Within HISS, fluorine substituting for oxygen in amorphous InGaZnO4 generated with a cooling rate of 3 K/ps (O site originally coordinated by two Ga at 1.84 and 1.86 Å and one In at 2.20 Å) (remark: a learned potential made the glass; not checked against measurements; one site in one model) is found to have an O vacancy filling energy relative to ½F2 (q = 0 empty, q = +1 filled, E_F at the CBM, negative if exothermic) of -4.15 eV and an O vacancy filling energy relative to ½F2 (q = +2 empty, q = +1 filled, E_F at the CBM, negative if exothermic) of -6.90 eV.

polar orthorhombic Hf0.5Zr0.5O2 (space group 29) with cation-site La at 6.25% and compensating O vacancies on 1.56% of the O sublattice ((111)-oriented film, ε = +3% (biaxial), one Hf15Zr15La2O63 special quasirandom structure, monodomain, x1 along the long cell axis, x3 along P referenced to fluorite) was studied in r2SCAN meta-GGA (remark: not checked against measurements; the polar phase is strongly distorted), where its elastic stiffness coefficient c44 (Voigt notation) equals 69 GPa, its elastic stiffness coefficient c55 (Voigt notation) equals 39 GPa and its elastic stiffness coefficient c66 (Voigt notation) equals 57 GPa.

Within scalar-relativistic Hartree-Fock, an isolated pair of neutral Hf and Os atoms (lowest electronic state found, relative to the separate atoms) (remark: not checked against measurements; lacks spin-orbit coupling, which matters here) is found to have a pair potential V(r) at r = 1.8 Å of 3.974 eV and a pair potential V(r) at r = 2 Å of 1.138 eV.

Within r2SCAN meta-GGA, an O atom (bonded to 2 In and 2 Zn; 3.76 Å from the defect) at interstitial H (charge +1; as a hydroxyl; nearest metals In at 2.6 Å, In at 2.6 Å, In at 2.7 Å, In at 3.1 Å and In at 3.3 Å) in amorphous phase of In-Ga-Zn-O with 3:1:2 cation stoichiometry (remark: not checked against measurements; a learned potential made the glass; without the cell's charged background, about 0.2 eV higher per unit of positive charge; with the core hole its sign may differ) is found to have an initial-state ΔBE(O 1s) vs. the O mean in the defect-free film of 0.20 eV and a defect-induced initial-state shift in the O 1s binding energy of the same atom of 0.13 eV.

Within CCSD(T)//ωB97X-D3(BJ), the dissociation of an isolated CFBrI2 molecule into CFBrI and I⁻ upon capture of a free electron (remark: not checked against measurements) is found to have a thermochemical reaction threshold ΔE(0 K) of -1.12 eV.

Within RPBE//rev-vdW-DF2, the step in which adsorbed CCCHCHCCHO and adsorbed O react to give adsorbed CCCHCHCCO and adsorbed OH on Mo(111) is found to have an E_TS − E_IS, with the reactants adsorbed separately as the initial state of 0.97 eV.

Within r2SCAN meta-GGA, an O atom (bonded to 3 In; 3.09 Å from the defect) at an O vacancy holding two H (charge +2; as one H on metal and a hydroxyl; the missing O was bonded to 3 In and 1 Zn; nearest metals Zn at 1.9 Å, In at 2.1 Å, In at 2.2 Å, In at 2.4 Å and In at 3.6 Å) in amorphous phase of In-Ga-Zn-O with 4:1:1 cation stoichiometry (remark: not checked against measurements; a learned potential made the glass; without the cell's charged background, about 0.2 eV higher per unit of positive charge; with the core hole its sign may differ) is found to have an initial-state ΔBE(O 1s) vs. the O mean in the defect-free film of -0.27 eV and a defect-induced initial-state shift in the O 1s binding energy of the same atom of 0.15 eV.

The reaction Ga(CH3)3(g) → Ga(CH3)2* + CH3* (dissociative adsorption; Ga(CH3)2 goes to the P atom and CH3 to the In atom) at two bonded surface atoms (bare In and bare P) on clean InP(110) (1.47 nm² cell) was studied in transition-state theory on RPBE//r2SCAN+rVV10 (remark: r2SCAN+rVV10 missed its lab check on barriers), where its log_10 r for barrier crossing from the gas phase (r in s⁻¹ per unoccupied site, p = 1 Torr, T = 400 °C) equals -2.7, its log_10 r for barrier crossing from the gas phase (r in s⁻¹ per unoccupied site, p = 1 Torr, T = 550 °C) equals -2.1 and its log_10 r for barrier crossing from the gas phase (r in s⁻¹ per unoccupied site, p = 1 Torr, T = 700 °C) equals -1.7.

Within r2SCAN + T-matrix, the zinc interstitial in GaN (defect charge of +2) (remark: not checked against measurements; the defect's scattering is probably a little low; a weak resonance can come from the cell's size) is found to have a resonance frequency for phonon scattering of 3.1 THz.

Within LC-ωPBE-D3(BJ)/SMD//B3LYP-D4, the aqueous cleavage of the W-O bond of WO2(OH)-OWO2OH (a cluster model of WO3) by F⁻ (3 further explicit waters, etchant at 1 mol/L, a path on which the metal first binds the new group) (remark: this method missed its lab check; includes the metal's uptake of water; the metal may hold too few waters; forms with a further bridge, which can be much lower, were left out) is found to have a free energy of the product complex with respect to the isolated reactants at 25 °C of -36.2 kJ/mol.

Within r2SCAN meta-GGA, a Zn atom (bonded to 5 O; to 4 O without the defect; 3.91 Å from the defect) at an O vacancy (charge 0; the missing O was bonded to 2 In and 1 Zn; nearest metals In at 1.7 Å, Zn at 1.7 Å, In at 1.8 Å, Zn at 3.4 Å and Zn at 3.5 Å) in amorphous In-Zn oxide (In:Zn = 1:1) (remark: not checked against measurements; a learned potential made the glass; with the core hole its sign may differ) is found to have an initial-state ΔBE(Zn 1s) vs. the Zn mean in the defect-free film of -0.06 eV and a defect-induced initial-state shift in the Zn 1s binding energy of the same atom of -0.23 eV.

Within r2SCAN ΔSCF on HSE06 geometries, a Si atom (bonded to 4 O at 1.59 to 1.62 Å; 1.7 Å into the amorphous SiO2 from the Si/SiO2 interface at the channel's upper face) in a stack of La-doped HfO2/SiO2 on Si(001) (remark: atoms' shifts narrowly missed their lab check; one small model of the interface; the frozen core made Si's shifts 12% too large in test molecules; includes this model's interface dipole) is found to have a silicon 2p binding energy minus its average over the interior of the Si layer of 3.81 eV.